Calculated properties

Calculations on Ba4NI2Cl3 (C2) with DFT (r2SCAN) yield a density of 4.03 g/cc, an energy above the lowest-energy combination of other phases of 43 meV/atom and an atomisation energy per atom of 4.08 eV/atom.
With DFT (r2SCAN), we obtain for CdCr3O6 (R3) a density of 5.89 g/cc, an energy above the lowest-energy combination of other phases of 73 meV/atom and an atomisation energy per atom of 4.93 eV/atom.